formula; symmetry; case; functional; distance from the Fe atom to its nearest neighbour, O (charge +2) [Å]; displacement of the Fe atom from the lattice site (charge +2) [Å]; distance from the Fe atom to its nearest neighbour, O (charge -1) [Å]; displacement of the Fe atom from the lattice site (charge -1) [Å]
rhombohedral LaAlO3; R-3c; Fe on Al's site; r2SCAN; 1.86; 0.00; 2.02; 0.00